RPBE//r2SCAN+rVV10 run on bare C54-phase TiSi2(001), reaction SiMe2(NMe2)2 → SiMe2(NMe2)* + NMe2* (with further changes of bonds; SiMe2(NMe2)2 = bis(dimethylamino)dimethylsilane), 1.57 nm² cell (remark: not checked against measurements; other bonds change too; the slab has a lower form) finished: reaction energy to the adsorbed products, relative to the separated reactants = 0.04 eV